DFT results

1. defect complex V_O + 2 H near the heterointerface of an amorphous Al₂O₃ film on amorphous InGaZn₄O₇, in the amorphous InGaZn₄O₇, 0.2 Å away from interface 2: HISS (remark: one site in one model; a lower structure may be missing; the passivant doesn't stay bonded at the defect; includes a wider rearrangement of the stack; not checked against measurements) passivation reaction energy at the midgap Fermi level of amorphous InGaZn₄O₇, chemical potential set by H₂ molecules (negative if exothermic) -3.61 eV
2. missing O atom with H added, near the boundary of amorphous SiO₂ on amorphous InGaZnO₄ (model 2), in the amorphous InGaZnO₄, 3.4 Å away from interface 2: DFT (r2SCAN) (remark: one site in one model; includes a wider rearrangement of the stack; a lower structure may be missing; the passivant doesn't stay bonded at the defect; its depth differs with its charge; not checked against measurements) passivation reaction energy at the midgap Fermi level of amorphous InGaZnO₄, chemical potential set by H₂ molecules (negative if exothermic) -1.59 eV
3. near-interface Si dangling bond (three Si–C back bonds) in model 2 of polar-face 4H-SiC/SiO₂ after H addition, depth 0.8 Å in the 4H-SiC, SiO₂ on Si-face (0001), interface 1: hybrid DFT (HSE06) (remark: one site in one model; a lower structure may be missing; this method missed its lab check) reaction energy ΔE for passivation with H₂ molecules as the atom reservoir (ΔE < 0 if exothermic, EF at midgap in 4H-SiC) -1.27 eV